First-principles data

Within DD-PBE0 on HSE06 geometries, Sc on Ga's site next to a vacancy of Ga in wurtzite GaN [P63mc] (charge -2, spin 1/2, about C1 symmetry, nucleus: Sc with 4 N at 1.94 to 2.17 Å, part of the defect, 4.59 Å from the atom with the most spin) (remark: not checked against measurements; the sign means little, as η is near 1) is found to have a quadrupole coupling eQVzz/h of ⁴⁵Sc of 25.5 MHz.
Within PBEsol on HSE06 geometries, Sc at a substitutional site (Sc$_\text{C}$) in diamond (C) (charge 0, spin 1/2, about Cs symmetry, nucleus: Sc with 12 C at 1.86 to 2.64 Å, part of the defect, 1.86 Å from the atom with the most spin) (remark: not checked against measurements) is found to have a quadrupole coupling eQVzz/h of ⁴⁵Sc of 12.9 MHz.
A F–Sc defect pair (F$_\text{O}$–Sc$_\text{Hf}$) in HfO$_2$ [#29] (charge +1, spin 1/2, on the O site with 3 Hf at a mean 2.10 Å, about C1 symmetry, nucleus: Sc with 6 O at 2.08 to 2.27 Å and 1 F at 2.15 Å, part of the defect, 2.27 Å from the atom with the most spin) was studied in PBEsol on HSE06 geometries (remark: not checked against measurements; a lower, rearranged state exists; the electron may be partly the host's own), where its quadrupole coupling eQVzz/h of ⁴⁵Sc equals 16.1 MHz.
Sc on Mg's site next to Sc on Mg's site in MgO [Fm-3m] (charge +1, spin 1/2, about D2h symmetry, nucleus: Sc with 6 O at 2.11 to 2.17 Å, part of the defect and with the most spin, mean of 2 alike) was studied in PBEsol on HSE06 geometries (remark: not checked against measurements), where its quadrupole coupling eQVzz/h of ⁴⁵Sc equals 1.92 MHz.
A N–Sc defect pair (N$_\text{O}$–Sc$_\text{Zr}$) in m-ZrO$_2$ (charge -1, spin 1/2, on the O site with 4 Zr at a mean 2.21 Å, about C1 symmetry, nucleus: Sc with 6 O at 2.03 to 2.26 Å and 1 N at 2.56 Å, part of the defect, 2.56 Å from the atom with the most spin) was studied in PBEsol on HSE06 geometries (remark: not checked against measurements; this charge is never the stable one), where its quadrupole coupling eQVzz/h of ⁴⁵Sc equals -12.2 MHz.